{"formula": "alpha-PbO2-type germanium dioxide", "case": "Be_Ge, on 1 of 16 sublattice sites", "xc": "HSE", "remark": "doubtful: it includes the strain energy of another functional's geometry", "substitutional energy [eV]": 3.84}
{"formula": "SnSi2", "sg": "P2/m", "case": "As_Si (site 2 of 4), on 1 of 16 sublattice sites", "xc": "LDA", "remark": "doubtful: it includes the strain energy of another functional's geometry", "substitutional energy [eV]": 0.14}